Simulation summary

Calculations on an O vacancy with added S near the interface of amorphous Al2O3 on amorphous InGaZn4O7 (0.1 Å into the amorphous Al2O3 from interface 1) with HSE06 (remark: one site in one model; shallow levels aren't counted; the defect moves or rebonds away from this site; includes a wider rearrangement of the stack; a charge that is stable in HSE06 wasn't tried in r2SCAN; its depth differs with its charge) yield a q(E_F = E_VBM), a-InGaZn4O7 of 4 e and a stable charge state at the CBM of amorphous InGaZn4O7 of 0.00 e.
With TASK, we obtain for interstitial O near the interface of amorphous HfO2 on amorphous InGaZn4O7 (7.1 Å into the amorphous InGaZn4O7 from interface 1, bonded to 1 In + 1 O + 1 Zn at charge 0, bonded to 1 Ga + 1 In + 1 Zn at charge -2) (remark: one site in one model; shallow levels aren't counted; the defect moves or rebonds away from this site) a q(E_F = E_VBM), a-InGaZn4O7 of 0.00 e and a stable charge state at the CBM of amorphous InGaZn4O7 of -2 e.